{"formula": "cubic Cd₃Te₄Zn", "sg": "P-43m", "case": "neutral vacant Cd site (Vac_Cd), Cd-rich", "xc": "r2SCAN+rVV10", "formation energy without structural relaxation [eV]": 3.13, "ΔM_net [μ_B]": 0.0}
{"formula": "chalcopyrite-ordered AsGa₂Sb", "case": "neutral vacant Ga site (Vac_Ga), Ga-rich", "xc": "r2SCAN+rVV10", "formation energy without structural relaxation [eV]": 3.24}